Computed values

Formula & Space group & System & Method & Remark & Result & measured \\
\hline
ferroelectric lithium niobate & #161 & - & r²SCAN & - & cell parameter a 5.137 angstrom; lattice constant c 13.88 angstrom; theoretical density 4.642 g/cc; mean nearest-neighbour distance 1.913 angstrom; minimum first-shell distance around Li 2.049 angstrom; maximum first-shell bond length around lithium 2.239 angstrom & a = 5.148, c = 13.863 Å (hexagonal axes), density = 4.7 g/cm³ (single crystal, Li-deficient) \\
InHfSe$_2$ & #166 & - & r²SCAN & - & cell parameter a 3.682 angstrom; lattice constant c 28.31 angstrom; theoretical density 6.761 g/cc; mean nearest-neighbour distance 2.776 angstrom & - \\
hcp cadmium & #194 & P = 6 GPa & r²SCAN & doubtful: the k-mesh, or the interpolation on it, may be too coarse & cell parameter a 3.016 angstrom; lattice constant c 4.983 angstrom; theoretical density 9.511 g/cc; mean nearest-neighbour distance 3.016 angstrom; minimum first-shell distance around Cd 3.016 angstrom; maximum first-shell bond length around cadmium 3.040 angstrom & Cd (hcp, P63/mmc) at ambient pressure: a = 2.98, c = 5.62 Å (298 K); Cd (hexagonal, P63/mmc) at ambient pressure: density = 8.65 g/cm³ (298 K) \\
K2HfH6 & P-62m & - & r²SCAN & - & cell parameter a 6.317 angstrom; lattice constant c 3.257 angstrom; theoretical density 3.875 g/cc; mean nearest-neighbour distance 2.137 angstrom & - \\